Formula; System; Theory; Remark; E_B(Ir 4f7/2) (E_F = 0, calibrated to one experimental line) [eV]; Ir 4f7/2 BE shift from the substrate signal [eV]
Ir(111)-(2×2)-O (θ = 1/4, fcc sites); "surface Ir atom (bonded to O and 9 Ir, and to Ti of the adsorbate; 1.2 Å below the adsorbate-free surface's top heavy atom; one of 2 alike) beside reacted TiI4 (split into I3Ti (on Ir and O) and I (on Ir)), 0.98 nm⁻² coverage"; RPBE ΔSCF on r²SCAN+rVV10 geometries; "its lab check passed, but had no case like this; other products may be lower"; 60.64; -0.17